Calculated properties

r2SCAN+rVV10 run on NbReMo2Se8 [Pmm2, No. 25] finished: near-Fermi-level density of states (DOS, window half-width ≈ 0.4 eV) = 0.402 states/eV per atom
SevenNet-0+D3(BJ) (machine-learned potential) run on tantalum arsenide (TaAs) [I4_1md, No. 109], ε = +1.5% along [001], all other strain components zero finished: E_strain = 2.222 meV/atom, stress along the uniaxial loading direction (positive for tension) = 2.705 GPa
PET-OMat-S (machine-learned potential) run on CaBeSbH [P3m1, No. 156] (remark: without LO-TO splitting) finished: highest-frequency Γ mode without LO–TO splitting = 1507 cm⁻¹
TPSSh run on HfTiGe2O8 [I-4] finished: calculated lowest direct bandgap = 3.752 eV
HSE06 run on Ag2AuSbTe4 [I-42m] finished: near-Fermi-level density of states (DOS, window half-width ≈ 0.2 eV) = 0.060 states/eV per atom
HSE06 run on GaAl5As6 [C222, No. 21] finished: calculated lowest direct bandgap = 2.118 eV
v2-sregTM run on HfZr3F8 [R3m, No. 160] finished: harmonic mean of the directional hole effective masses = 1.008 m₀
WC run on BaCl4 [P-1, No. 2] (remark: doubtful: it includes the strain energy of another functional's geometry) finished: formation enthalpy = -1.57 eV atom⁻¹
LDA run on GaAlAsSb [P3m1, No. 156], P = 4 GPa finished: volume = 23.7 A^3/atom
LDA run on CuInAl4O8 [F-43m, No. 216] (remark: doubtful: it includes the strain energy of another functional's geometry) finished: formation enthalpy = -2.73 eV atom⁻¹
SevenNet-l3i5 (machine-learned potential) run on CaCdPH [R-3m, No. 166], fixed CaZnPH cell (remark: without LO-TO splitting) finished: highest-frequency Γ mode without LO–TO splitting = 1111 cm⁻¹
r2SCAN+rVV10 run on Rh5Cd [P4/mmm, No. 123], +1.2% strain applied along the [110] axis finished: volume = 14.4 A^3/atom